bcc W (110)/tetragonal YPO4 (110) / r2SCAN+rVV10 / shortest interatomic distance across the interface: 2.14 Å / interfacial dipole shift: 1.04 eV
hexagonal Ta2GaC (0001)/cubic SrO (100) / r2SCAN+rVV10 / shortest interatomic distance across the interface: 2.09 Å / interfacial dipole shift: 4.62 eV
R-3c Al2O3(01-12) on I-42d SiO2(100), fit 2 / r2SCAN+rVV10 / shortest interatomic distance across the interface: 1.58 Å
Fm-3m Pb(111) on P63mc GaN(10-10) / r2SCAN+rVV10 / shortest interatomic distance across the interface: 2.44 Å / interfacial dipole shift: -0.723 eV
fcc Au (111)/rhombohedral MgTiO3 (0001) / r2SCAN+rVV10 / shortest interatomic distance across the interface: 2.85 Å / interfacial dipole shift: 0.951 eV
hexagonal Co (0001)/rhombohedral MoS2 (0001) / r2SCAN+rVV10 / shortest interatomic distance across the interface: 2.17 Å / interfacial dipole shift: 0.316 eV
β-Mo2N (001)/cubic Sc2O3 (100) / r2SCAN+rVV10 / shortest interatomic distance across the interface: 1.96 Å / interfacial dipole shift: 1.46 eV
hexagonal WC (10-10)/cubic InAs (110) / r2SCAN+rVV10 / shortest interatomic distance across the interface: 1.98 Å / interfacial dipole shift: 1.03 eV
Pm-3m TaIr3(110) on P63/mmc BN(0001) / r2SCAN+rVV10 / shortest interatomic distance across the interface: 2.33 Å / interfacial dipole shift: 1.27 eV
cubic HoTl (100)/cubic SrO (100) / r2SCAN+rVV10 / shortest interatomic distance across the interface: 2.23 Å / interfacial dipole shift: 3.59 eV
L12 ScRh3 (100)/kesterite Cu2ZnSnS4 (100) / r2SCAN+rVV10 / shortest interatomic distance across the interface: 2.27 Å / interfacial dipole shift: 0.139 eV
C15 NdMg2 (110)/cubic BP (110) / r2SCAN+rVV10 / shortest interatomic distance across the interface: 2.32 Å / interfacial dipole shift: -1.89 eV
cubic ZrRu (111)/monoclinic NdS2 (011) / r2SCAN+rVV10 / shortest interatomic distance across the interface: 2.36 Å / interfacial dipole shift: 0.713 eV
MAX-phase Ti2AlN (0001)/hexagonal InGaO3 (0001) / r2SCAN+rVV10 / shortest interatomic distance across the interface: 1.92 Å / interfacial dipole shift: 0.417 eV
P4/mmm Ba2Nb5O9(001) on Pm-3m BaSnO3(100) / r2SCAN+rVV10 / shortest interatomic distance across the interface: 2.14 Å / interfacial dipole shift: -1.07 eV
hexagonal V2AlC (0001)/hexagonal Si3N4 (10-10), lattice match 2 / r2SCAN+rVV10 / shortest interatomic distance across the interface: 2.03 Å / interfacial dipole shift: -0.553 eV